Calculated properties

1. aqueous [Ru(C3H2O4)2(H2O)2]⁻, octahedral, doublet, ligand bound by 4 carboxyl O; ligand, in any protonation state: malonate: B3LYP-D4/C-PCM with 12 explicit outer waters average bond distance between Ru and the carboxyl O of the ligand 2.031 angstrom, average Ru–O_w bond distance 2.072 angstrom, number of H-bonds donated by the solute to the outer waters 4, number of hydrogen bonds accepted from outer-sphere water molecules 7
2. [Ru(C3H2O4)(H2O)4] in aqueous solution, octahedral, singlet, ligand bound by 2 carboxyl O; ligand, in any protonation state: malonate: B3LYP-D4/C-PCM with 12 explicit outer waters average bond distance between Ru and the carboxyl O of the ligand 2.080 angstrom, average Ru–O_w bond distance 2.163 angstrom, number of H-bonds donated by the solute to the outer waters 8, number of hydrogen bonds accepted from outer-sphere water molecules 8
3. aqueous [Ru(C10H12N2O8)(H2O)]⁻, octahedral, doublet, ligand bound by 2 amine N and 3 carboxyl O; ligand, in any protonation state: ethylenediaminetetraacetate: B3LYP-D4/C-PCM with 12 explicit outer waters (remark: a structure keeps a stray imaginary mode) average bond distance between Ru and the carboxyl O of the ligand 2.024 angstrom, average bond distance between Ru and the amine N of the ligand 2.112 angstrom, average Ru–O_w bond distance 2.117 angstrom, number of H-bonds donated by the solute to the outer waters 1, number of hydrogen bonds accepted from outer-sphere water molecules 8
4. [Ru(C6H4NO2)(H2O)4]²⁺ in aqueous solution, octahedral, doublet, ligand bound by 1 carboxyl O and 1 ring N; ligand, in any protonation state: picolinate: B3LYP-D4/C-PCM with 12 explicit outer waters average bond distance between Ru and the carboxyl O of the ligand 2.014 angstrom, mean ruthenium–ring nitrogen bond length 2.039 angstrom, average Ru–O_w bond distance 2.064 angstrom, number of H-bonds donated by the solute to the outer waters 8, number of hydrogen bonds accepted from outer-sphere water molecules 3
5. [Ru(C6H6NO6)(H2O)2] in aqueous solution, octahedral, doublet, ligand bound by 1 amine N and 3 carboxyl O; ligand, in any protonation state: nitrilotriacetate: B3LYP-D4/C-PCM with 12 explicit outer waters average bond distance between Ru and the carboxyl O of the ligand 2.014 angstrom, average bond distance between Ru and the amine N of the ligand 2.059 angstrom, average Ru–O_w bond distance 2.128 angstrom, number of H-bonds donated by the solute to the outer waters 4, number of hydrogen bonds accepted from outer-sphere water molecules 6